formula	functional	d_min(adatom–Ir) at the lowest-energy adsorption site [Å]	vertical distance above the outermost atom of the clean surface, at the minimum-energy site [Å]	Bader charge in the ground-state adsorption site [e]	abs(ms) of the adatom from Hirshfeld partitioning, lowest-energy adsorption site [μ_B]
Ni adatom on Ir(110)	PBEsol	2.39	1.13	0.19	0.00